RPBE on r²SCAN geometries gives Bi impurity in Pd2Si (palladium silicide) in P-62m, no. 189 (chemical potentials bounded by the elemental phases or spontaneous vacancy formation, competing compounds not considered) (remark: the same calculation in r2SCAN missed its lab check; this route is in doubt) an equilibrium activation energy of diffusion by Pd vacancies, from its most stable site (Pd-rich) of 4.68 eV and an equilibrium activation energy of diffusion by Pd vacancies, from its most stable site (Si-rich) of 1.19 eV.